Task: estimate the r²SCAN result for terbium(III) phosphate (I41/amd, #141).
Answer: distance to the next valence band 0.04 eV

Task: estimate the r²SCAN result for Al2 Ba2 F11 K1 (I4/mmm, #139).
Answer: distance to the next valence band 0.00 eV

Q: What does r²SCAN give for Cd1 F6 Ga1 Na1 (P-31c, #163)?
A: The distance to the next valence band is 0.00 eV.

Q: What does r²SCAN give for zinc germanium diphosphide (P-4m2, #115)?
A: The distance to the next valence band is 0.00 eV.